## Li2AgNpCl8 [P-1]
r2SCAN+U results
average volume of lithium atoms by Bader partitioning: 3.8 Å3
average volume of silver atoms by Bader partitioning: 18.3 Å3
average volume of neptunium atoms by Bader partitioning: 18.4 Å3
average volume of chlorine atoms by Bader partitioning: 33.9 Å3